When HfSnS4 (P3m1) (+1.5% uniaxial strain along [1-100]) is calculated with r²SCAN+D3(BJ), the lowest zone-center optical phonon frequency (negative if imaginary) is 21.72 cm^-1. We ran HSE on CsAgBr2 (P4/nmm) and found that its calculated lowest direct bandgap is 3.559 eV. We ran optPBE-vdW on Si4TaTi2Zr (Pm) and found that its average volume per atom is 16 Å³ per atom. When Cs2PbSSe3Zn2 (Cm) is calculated with rev-vdW-DF2 (remark: doubtful: it includes the strain energy of another functional's geometry), the enthalpy of formation is -0.9 eV/atom. When Ag3Y2Zr (P-3m1) is calculated with r²SCAN, the product of resistivity and electron mean free path along the c direction is 14.53 10⁻¹⁶ Ω m². We ran SG4 on Ag5Cu4 (I4/mmm) and found that its average volume per atom is 14 Å³ per atom. When Cu3Sn4 (C2/m) is calculated with LDA, the calculated E_gap is 0.0 eV. We ran LC-ωPBE on TiSn3C4 (P3m1) and found that its calculated lowest direct bandgap is 7.443 eV.